With HSE06 hybrid DFT, we obtain for PbAs2O6 (space group C2/c) an n-type Fermi surface complexity factor Nv*K* from HSE06 of 1.1, a minimum eigenvalue of the electron effective mass tensor at the HSE06 level of 0.47 m_e, a largest principal electron effective mass (HSE06) of 1.32 m_e, a minimum vertical separation between the two lowest conduction bands near the CBM (HSE06) of 0.24 eV, an assured HSE06 conduction-band complexity factor of 1.1 and an assured electron density-of-states effective mass (HSE06) of 0.72 m_e. With r2SCAN meta-GGA, we obtain for MgSc8SiS10 (space group P-1) a cell volume per atom of 19.8 Å3/atom. With r2SCAN meta-GGA, we obtain for the inverse trirutile WCr2O6 (100) surface (space group P42/mnm) a surface energy σ of 1.50 J/m2. Calculations on Ga2Sc2ZnO7 (space group P63mc) with r2SCAN meta-GGA yield a modulus of rigidity (G) of 77 GPa and an E of 204 GPa. With r2SCAN+U, we obtain for Sr3Fe2O5F2 (space group I4/mmm) a surface energy weighted by Wulff facet area fractions of 0.78 J/m2, a surface area fraction of the dominant form on the equilibrium crystal shape of 41 %, a degree of flatness of the equilibrium particle shape of 1.69, an elongation of the Wulff shape of 1 and a formation energy ΔEf for a 5 nm crystallite of -2.764 eV per atom. With r2SCAN+rVV10, we obtain for PtAc6I10 (space group P-1) a formation energy per atom of -1.59 eV per atom. Calculations on ThCo3 (space group R-3m) with r2SCAN meta-GGA yield a magnetic moment per atom of 0.00 μB per atom. With r2SCAN+rVV10, we obtain for Pd9Zr3Rb2P7 (space group P-6) a calculated density of 7.57 g/cc, a decomposition energy ΔEd (compound minus competing phases) of 59 meV/atom, a cohesion energy of 4.81 eV per atom and an electronic density of states at the Fermi level N(EF) of 0.47 per eV per atom. Calculations on Cr15Mo2V12Nb18CsSi8Te2 (space group P-6m2) with r2SCAN meta-GGA yield a magnetic moment per atom of 0.00 μB per atom. With r2SCAN meta-GGA, we obtain for the W3TaB4 (001) surface (space group Pmm2) a surface energy σ of 2.82 J/m2. Calculations on Hf3Sc2B2C4 (space group Cmcm) with r2SCAN meta-GGA yield a calculated density of 8.53 g/cc, a decomposition energy ΔEd (compound minus competing phases) of 97 meV/atom, a cohesion energy of 7.22 eV per atom and an electronic density of states at the Fermi level N(EF) of 0.24 per eV per atom. With r2SCAN meta-GGA, we obtain for NbBi3O8 (space group P-1) a modulus of rigidity (G) of 55 GPa and an E of 141 GPa. Calculations on ordered Hf0.5Zr0.5O2 (space group P212121) with DD-RSH-CAM with spin-orbit coupling yield a calculated smallest vertical gap relative to the band gap Eg, both from DD-RSH-CAM of 0.00 eV. With DFT (PBEsol), we obtain for Ni2Li2B (space group P4/mbm) a formation energy per atom of -0.19 eV per atom. Calculations on the Zr2O (105) surface (space group I41/amd) with r2SCAN meta-GGA yield a work function φ of 2.87 eV. Calculations on CdOHF (space group P63mc) with r2SCAN+rVV10 yield an effective mass of electrons of 0.39 m_e. With r2SCAN meta-GGA, we obtain for NbRbO2 (space group P63/mmc) a cell volume per atom of 13.6 Å3/atom. With r2SCAN meta-GGA, we obtain for Al6Fe5Mn (space group Cmmm) a specific surface energy of the easiest face in its most favourable termination of 1.54 J/m2, a work function of the most stable termination of the lowest-energy surface of 4.59 eV and an exposed Al fraction on the most stable surface (top view) of 63 %. With r2SCAN+D4, we obtain for Cu2TiTe4 (space group P-3m1) a calculated density of 6.38 g/cc, a decomposition energy ΔEd (compound minus competing phases) of 27 meV/atom and an electronic density of states at the Fermi level N(EF) of 0.40 per eV per atom. Calculations on the (02-21) surface of Al3V3O8 (space group R3m) with r2SCAN meta-GGA (remark: may be polar) yield a surface energy σ of 1.82 J/m2. With r2SCAN+rVV10, we obtain for the Ba4Li2CsAs3 (0001) surface (space group P-3m1) a work function φ of 1.83 eV. With r2SCANh, we obtain for Sn16Zn15GeAs8P24 (space group P1) a calculated density of 4.78 g/cc and a decomposition energy ΔEd (compound minus competing phases) of 34 meV/atom. Calculations on Ti8Hf4K3N16 (space group R3m) with r2SCAN meta-GGA yield a calculated density of 6.24 g/cc, a decomposition energy ΔEd (compound minus competing phases) of 85 meV/atom, a cohesion energy of 6.17 eV per atom and an electronic density of states at the Fermi level N(EF) of 0.30 per eV per atom. Calculations on AuSc15Ge8Se32 (space group C2/m) with r2SCAN+rVV10 yield a calculated density of 4.65 g/cc, a decomposition energy ΔEd (compound minus competing phases) of 106 meV/atom and a cohesion energy of 4.61 eV per atom. Calculations on Sc2Mg5O8 (space group Immm) with HSE06 hybrid DFT yield a calculated direct band gap of 5.85 eV. With r2SCAN+rVV10, we obtain for ZnLa2BaSe4S (space group I4/mcm) a magnetic moment per atom of 0.00 μB per atom. Calculations on MnN (space group R-3c) with r2SCAN meta-GGA yield a formation energy per atom of -0.40 eV per atom. With HSE06+D3, we obtain for BiSbSe3 (space group Pnma) a formation energy per atom of -0.35 eV per atom. Calculations on GeV2O7 (space group P-421m) with r2SCAN+rVV10 yield a self-trapping energy EST of a hole of 0.61 eV and a depth of the hole polaron level of 1.79 eV. With r2SCAN+rVV10, we obtain for GaInCuAgS4 (space group I-4) a calculated density of 4.77 g/cc, a decomposition energy ΔEd (compound minus competing phases) of 6 meV/atom and a cohesion energy of 3.79 eV per atom. Calculations on the (100) surface of PdGa2S4 (space group P2/c) with r2SCAN meta-GGA yield a surface energy σ of 0.03 J/m2. Calculations on the Ga3Ni2Li2 (001) surface (space group C2/m) (no spin) with r2SCAN meta-GGA yield a surface energy σ of 0.55 J/m2.